DFT results

Task: estimate the CCSD(T)//PBE0-D3(BJ) result for the gas-phase reaction Mg(EtCp)2 + HF → Mg(EtCp)F + EtCpH (remark: not checked against measurements).
Answer: enthalpy of reaction at 298 K -27.7 kJ/mol

Q: What does rev-vdW-DF2//r2SCAN+rVV10 give for SiMe3(NMe2) adsorbed on hydroxylated wurtzite ZnO(10-10), with 3.0 terminal OH, 3.0 bridging OH and 3.0 H2O per nm² (undissociated, 0.75 molecules/nm²) (remark: not checked against measurements)?
A: The adsorption energy, negative when adsorption is favourable is -0.67 eV.